formula	system	theory	remark	charge state stable throughout the bixbyite In₂O₃ bandgap [e]
near-interface Ge_In defect in a-Al₂O₃/In₂O₃(001) (bixbyite)	3.7 Å from interface 1, on the bixbyite In₂O₃ side	TASK	one site in one model; shallow levels aren't counted	1